Simulation summary

Q: What does r²SCAN with HSE06 band edges give for I_Se in bismuth rhodium selenide BiRhSe (P2₁3) (at the defect's most favorable μ limit) (remark: further charges may be stable)?
A: The defect formation energy with EF halfway between the VBM and CBM is 1.10 eV.